hydroxylated α-cristobalite SiO₂(101) (single silanols, 4.9 OH/nm²), reaction Y-O-H* + TiCl4 → Y-O-TiCl3* + HCl (next cycle's ligand exchange; following O-H* + YCp3 → O-Y(C5H5)2* + CpH and then O-Y(C5H5)2* + H2O → O-Y(C5H5)(OH)* + CpH and then O-Y(C5H5)(OH)* + H2O → O-Y(OH)2* + CpH; the grafted Y is bonded to three O and one OH of the surface), A_cell = 1.63 nm² by transition-state theory on HSE06-D3(BJ)//r²SCAN+rVV10 (remark: r2SCAN+rVV10 missed its lab check on barriers; a surface group had already gained or lost an atom, unlike in the equation; the products lie above the transition state; the starting fragment isn't quite the equation's) → common logarithm of the rate coefficient in s⁻¹ for reaction from the adsorbed state at T = 100 °C 2.8, common logarithm of the rate coefficient in s⁻¹ for reaction from the adsorbed state at T = 200 °C 4.9, common logarithm of the rate coefficient in s⁻¹ for reaction from the adsorbed state at T = 300 °C 6.3, common logarithm of the rate coefficient in s⁻¹ for reaction from the adsorbed state at T = 400 °C 7.3
bare GaAs film surface, (110) orientation, reaction H2S → SH* + H* (dissociative adsorption), in-plane supercell area 1.35 nm² by transition-state theory on ωB97M-V//r²SCAN+rVV10 (remark: r2SCAN+rVV10 missed its lab check on barriers) → log10 of the rate coefficient in s⁻¹ for crossing the barrier out of the adsorbed state at 300 °C 3.1, log10 of the rate coefficient in s⁻¹ for crossing the barrier out of the adsorbed state at 400 °C 4.6
amorphous Si₂N₂O with NH₂, OH and NH surface densities of 1.7, 3.4 and 3.4 nm⁻², respectively, etch step (*N)(*O)2Si(NH2) + HF(g) + HF(g) → (*N)(*O)SiF(NH2) + *OH + HF(g) (HF breaking the Si-O back bond, with a second HF as the proton's relay), at the Si atom initially bonded to two O (1.63, 1.64 Å) and two N (1.71, 1.72 Å), 1.63 Å bond cleaved, 1.18 nm² surface cell by transition-state theory on HSE06-D3(BJ)//r²SCAN+rVV10 (remark: r2SCAN+rVV10 missed its lab check on barriers; a higher saddle may lie on the way; its edge-sharing tetrahedra may be unusually reactive; one patch of a glass that a learned potential made; one site of one small amorphous model; the products lie above the transition state; the surface is metastable, as it has a lower form) → common logarithm of the rate coefficient in s⁻¹ for crossing the barrier from the adsorbed state at 25 °C -9.2, common logarithm of the rate coefficient in s⁻¹ for crossing the barrier from the adsorbed state at 250 °C 0.1, common logarithm of the rate coefficient in s⁻¹ for crossing the barrier from the adsorbed state at 600 °C 5.1
Ge(001) 2×1 surface without co-adsorbates, reaction PHC(CH3)3* → PC(CH3)3* + H* (decomposition of an adsorbed fragment; the group's H moves to a surface Ge atom that is bonded to its site, and its P atom bonds to a surface Ge atom that is bonded to its site) at neighbouring atoms of two dimers in one row (Ge-PHC(CH3)3 and Ge-H), in-plane supercell area 2.56 nm² by transition-state theory on rev-vdW-DF2//r²SCAN+rVV10 (remark: r2SCAN+rVV10 missed its lab check on barriers) → log10 k (k in s⁻¹) at 300 °C 6.3, log10 k (k in s⁻¹) at 400 °C 7.3, log10 k (k in s⁻¹) at 500 °C 8.0
bare monoclinic HfO₂(1̄11), reaction MeOH → OMe* + H* (dissociative adsorption), A_cell = 1.31 nm² by transition-state theory on rev-vdW-DF2//r²SCAN+rVV10 (remark: r2SCAN+rVV10 missed its lab check on barriers) → common logarithm of the rate coefficient in s⁻¹ for reaction from the adsorbed state at T = 100 °C 10.9, common logarithm of the rate coefficient in s⁻¹ for reaction from the adsorbed state at T = 200 °C 11.2, common logarithm of the rate coefficient in s⁻¹ for reaction from the adsorbed state at T = 300 °C 11.4, common logarithm of the rate coefficient in s⁻¹ for reaction from the adsorbed state at T = 400 °C 11.6
bare β-Si3N4(0001), reaction SiCl3* → SiCl2* + Cl* (further dissociation; following Si2Cl6 → SiCl3* + SiCl3*; the grafted Si is bonded to one N of the surface; SiCl3 = trichlorosilyl), 1.50 nm² cell by transition-state theory on r²SCAN+rVV10 (remark: not checked against measurements; the starting surface has a lower form) → log10 k (k in s⁻¹) at 100 °C 4.4, log10 k (k in s⁻¹) at 200 °C 6.1, log10 k (k in s⁻¹) at 300 °C 7.2, log10 k (k in s⁻¹) at 400 °C 8.0
(010) surface of fluorinated β-Ga₂O₃, 11.6 F atoms/nm², ligand transfer F* + CH3OH → OCH3* + HF, which hands OCH3 to a top Ga atom (originally bonded to 3 F and 2 O), 1.37 nm² slab cell by transition-state theory on RPBE//r²SCAN+rVV10 (remark: r2SCAN+rVV10 missed its lab check on barriers; the surface is metastable, as it has a lower form) → log10 of the unimolecular rate constant in s⁻¹ at 150 °C, adsorbed state to transition state 0.6, log10 of the unimolecular rate constant in s⁻¹ at 250 °C, adsorbed state to transition state 3.1, log10 of the unimolecular rate constant in s⁻¹ at 350 °C, adsorbed state to transition state 4.7
Ru(101̄0) at a terrace loading of 1.1 Cl/nm², etch step *RuO2Cl + *Cl → RuO2Cl2(g) (the Ru is an adatom, and takes Cl from the terrace), 0.92 nm² slab cell by transition-state theory on RPBE//r²SCAN+rVV10 (remark: not checked against measurements; its electronic state is in doubt; r2SCAN+rVV10's magnetism here may be an artefact; the products lie above the transition state) → log10 k for crossing the barrier at 25 °C (k in s⁻¹) 3.8, log10 k for crossing the barrier at 250 °C (k in s⁻¹) 7.6, log10 k for crossing the barrier at 600 °C (k in s⁻¹) 9.6
4H-SiC(0001̄) slab whose top-layer C atoms are each capped with a single H, etch step (*Si)CH3 + *Si-H → *Si-*Si + CH4(g) (CH4 leaving, with a neighbour's H; once the site has reacted with 2 H2), A_cell = 0.98 nm² by transition-state theory on HSE06-D3(BJ)//r²SCAN+rVV10 with a ωB97M-V cluster correction (remark: r2SCAN+rVV10 missed its lab check on barriers; on the hexagonally stacked one of this polytype's two terraces) → log₁₀ k at 25 °C (barrier crossing, k in s⁻¹) -13.4, log₁₀ k at 250 °C (barrier crossing, k in s⁻¹) -1.6, log₁₀ k at 600 °C (barrier crossing, k in s⁻¹) 4.7
hydroxylated α-Al2O3(0001), with 15.3 bridging OH per nm², reaction O-Al(iBu)2* + H2O → O-Al(iBu)(OH)* + isobutane (co-reactant's ligand exchange; following O-H* + Al(iBu)3 → O-Al(iBu)2* + isobutane; the grafted Al is bonded to one O and one OH of the surface), 1.37 nm² cell by transition-state theory on rev-vdW-DF2//r²SCAN+rVV10 (remark: r2SCAN+rVV10 missed its lab check on barriers) → common logarithm of the rate coefficient in s⁻¹ for reaction from the adsorbed state at T = 300 °C 5.7, common logarithm of the rate coefficient in s⁻¹ for reaction from the adsorbed state at T = 400 °C 6.6
LaF3(0001), ligand transfer F* + AlCl(CH3)2 → Cl* + AlF(CH3)2, which hands Cl to a top La atom (originally bonded to 9 F; already with 2 Cl in place of as many F), 1.33 nm² cell by transition-state theory on rev-vdW-DF2//r²SCAN+rVV10 (remark: r2SCAN+rVV10 missed its lab check on barriers; a higher saddle may lie on the way; a lower path may exist; the products lie above the transition state; the saddle may be that of another motion) → log10 of the unimolecular rate constant in s⁻¹ at 150 °C, adsorbed state to transition state 6.4, log10 of the unimolecular rate constant in s⁻¹ at 250 °C, adsorbed state to transition state 7.6, log10 of the unimolecular rate constant in s⁻¹ at 350 °C, adsorbed state to transition state 8.4
(111) surface of silicon with one H atop every top-layer Si atom, etch step (*Si)SiBr3 + Br(g) → *Si• + SiBr4(g) (Br• breaking the last Si-Si back bond; once the site has reacted with 2 HBr), 1.15 nm² slab cell by transition-state theory on rev-vdW-DF2//r²SCAN+rVV10 (remark: r2SCAN+rVV10 missed its lab check on barriers; semilocal DFT tends to lower or remove radicals' barriers; the path was followed in a higher electronic state) → log10 of the unimolecular rate constant in s⁻¹ at 25 °C, adsorbed state to transition state 4.7, log10 of the unimolecular rate constant in s⁻¹ at 250 °C, adsorbed state to transition state 8.1, log10 of the unimolecular rate constant in s⁻¹ at 600 °C, adsorbed state to transition state 9.9
clean wurtzite ZnO(101̄0) surface, etch step Cl2(g) → Cl (on 1 O and 1 Zn) + Cl (on 2 Zn), with the surface's Zn-O formed, and Zn-O parted (Cl2 breaking its Cl-Cl bond), A_cell = 1.34 nm² by transition-state theory on RPBE//r²SCAN+rVV10 (remark: not checked against measurements; a lower path may exist) → common logarithm of the rate coefficient in s⁻¹ for crossing the barrier from the adsorbed state at 25 °C 9.3, common logarithm of the rate coefficient in s⁻¹ for crossing the barrier from the adsorbed state at 250 °C 10.9, common logarithm of the rate coefficient in s⁻¹ for crossing the barrier from the adsorbed state at 600 °C 11.8
hydrogen-passivated Si₀.₅Ge₀.₅(100)-2×1 surface with a single H bonded to every dimer atom, etch step (*GeH)(*Si)2SiH + HF(g) → (*Si)2SiHF + *GeH2 (HF breaking the Si-Ge dimer bond), initial coordination shell of Si: H at 1.49 Å, two Si at 2.35 and 2.36 Å, Ge at 2.46 Å, rupture of the 2.46 Å bond, supercell area 1.22 nm² by transition-state theory on rev-vdW-DF2//r²SCAN+rVV10 (remark: r2SCAN+rVV10 missed its lab check on barriers; one random arrangement of the alloy) → common logarithm of the rate coefficient in s⁻¹ for crossing the barrier from the adsorbed state at 25 °C -9.0, common logarithm of the rate coefficient in s⁻¹ for crossing the barrier from the adsorbed state at 250 °C 0.1